Calculated properties

PBEsol gives a single Mo adatom on Ru(0001) with 0.25 ML In substituted into the top layer (remark: the added element's arrangement is assumed) a nearest-neighbor Ru distance at the lowest-energy site of 2.33 Å, a had at the global-minimum site (zero at the clean surface's outermost atom) of 1.00 Å, an atoms-in-molecules (AIM) charge at the lowest-energy site of 0.40 e and a Hirshfeld spin moment (absolute value) of the adsorbed atom at its global-minimum adsorption site of 0.00 μB.